First-principles data

tetragonal Pt₂Si, neutral V_Si center, cell size N_atoms = 24 / PBEsol / electronic density of states near the Fermi level (within about 0.4 eV): 0.297 states/eV per atom
ordered PbSn₂Se₁.₅Te₁.₅ (P2/m), Ga_Pb center (next to 2 Se and 4 Te), 1 of 4 replaced / PBEsol / ΔE_sub: 0.39 eV
L12 Fe₃Pd (Pm-3m), neutral Nᵢ center, cell size N_atoms = 32 / PBE / largest displacement of a host atom: 0.089 angstrom
GaAlO₃(11-20) (R-3), thickness t = 9.8 Å / PBEsol / electron affinity: 4.76 eV
GeC₃ (P-4m2) / PBEsol / K_0: 272 GPa
L10 PtZn (P4/mmm), (110) surface, 12.2 Å film / LDA (remark: doubtful) / electronic density of states near the Fermi level (within about 0.2 eV): 0.240 states/eV per atom
HfZr₂Ti₃N₆ (P3m1), O_N center (site 2 of 6), 4.17% O doping / PBE / a: 3.134 angstrom / unit-cell parameter c: 15.28 angstrom / doped-site bond distance d_avg, averaged over the 6 nearest neighbours: 2.292 angstrom / per-atom volume change ΔV/V_0: 0.081 %
Pb4SSe2Te (Cm), sheet, 2 layers / rev-vdW-DF2 / energy of cleavage: 0.44 J/m^2
cubic Laves phase YRh₂ / PBEsol / electronic density of states near the Fermi level (within about 0.4 eV): 0.704 states/eV per atom
Ba₂ZrSnO₆ (Fm-3m), neutral V_Sn center, 40-atom supercell, referenced to the pure elements / r²SCAN / formation energy: 12.01 eV
CsPbIClBr (Pmmm) / PBEsol / calculated density: 4.668 g/cc / ⟨d_NN⟩: 3.150 angstrom / Cl–neighbour distance averaged over the 2 closest atoms: 2.800 angstrom / I–neighbour distance averaged over the 2 closest atoms: 3.139 angstrom
CoTa₂O₆(001) (P4₂/mnm), thickness t = 18.0 Å / HSE06 / net magnetization: 0.33 μ_B/atom
Ca₂WN₂(010) (C2/m), thickness t = 5.2 Å / PET-MAD-S 1.6 (machine-learned potential) / surface energy γ: 0.92 J/m^2
Pd₃P₂S₈ (P-3m1), neutral S_Pd center, cell size N_atoms = 26 / PBE+D3(BJ) / mean outward displacement of first-shell atoms from the defect site: 0.048 angstrom / largest displacement of a host atom: 0.090 angstrom
TaW (Cmmm), (010) surface, 9.1 Å film / PBEsol / calculated bandgap: 0.00 eV
AlIn4GaSe6, sheet / PBE / ⟨d_NN⟩: 2.558 angstrom / vertical distance between the top and bottom atoms: 5.171 angstrom / a: 6.923 angstrom / In–neighbour distance averaged over the 4 closest atoms: 2.706 angstrom / Al–neighbour distance averaged over the 4 closest atoms: 2.491 angstrom